- O vacancy near the interface of HfO2/SiO2 on Si(001) (model 2), located 0.3 Å into the amorphous HfO₂ film from interface 3, the second SiO₂/HfO₂ interface, bonded to 3 Hf atoms: TASK (remark: one site in one model; shallow levels aren't counted; the defect moves or rebonds away from this site; a lower structure may be missing) equilibrium charge state for any Fermi level position in the Si gap 2 e